1. CrSr<sub>2</sub>O<sub>4</sub>Cl (Pbcm): r2SCAN+U volume 17.4 Å³ per atom
2. K2PtI4Cl2 (I4/mmm): r2SCAN+rVV10 density 4.67 g/cm³, energy above competing phases 49 meV/atom, cohesive energy 2.88 eV/atom